Computed values

Task: estimate the r2SCAN result for SrMg4Ga4 (P42/nmc).
Answer: volume per atom 22.7 Å^3/atom

Task: estimate the r2SCAN result for Pd₅InBi (No. 123).
Answer: volume per atom 17.9 Å^3/atom

Task: estimate the r2SCAN result for ScAl₂Sn (No. 139).
Answer: volume per atom 19.3 Å^3/atom

Task: estimate the r2SCAN result for Li₂PbSiSe₂S₂ (No. 5).
Answer: volume per atom 22.1 Å^3/atom